First-principles data

According to PET-OMat-S (machine-learned potential), B3As2Sb [I-4m2, No. 119] has an average volume per atom of 15.4 Å³ per atom.

According to PET-OMat-S (machine-learned potential), ordered Cd0.8Hg0.2Te [R3m, No. 160] (P = 8 GPa) has an average volume per atom of 31.2 Å³ per atom.